compound  system  functional  remark  kinetic energy of the departing fragment along the normal (at 13.06 fs) [eV]  kinetic energy of the departing fragment along the normal (at 23.65 fs) [eV]  kinetic energy of the departing fragment along the normal (at 37.15 fs) [eV]  kinetic energy of the departing fragment along the normal (at 51.36 fs) [eV]  kinetic energy of the departing fragment along the normal (at 65.86 fs) [eV]  kinetic energy of the departing fragment along the normal (at 85.14 fs) [eV]
chlorinated monoclinic HfO2(-111) with 2.3 terminal Cl per nm² and 6.9 bridging Cl per nm²  recoil ejection of HfCl from the surface, single trajectory, E_recoil = 22.87 eV, HfCl with its bridging ligands kicked collectively along the outward normal, 4 Hf–O + 2 Hf–Cl + 2 Cl–Hf bonds to the surface, Hf depth 2.16 Å below the top atom, cell area 1.31 nm², 0 K, leaving fragment = kicked atoms + ligands still attached − any lost  r2SCAN molecular dynamics  may be off, as the trajectory didn't conserve energy well  20.73  18.16  15.61  12.90  9.77  5.52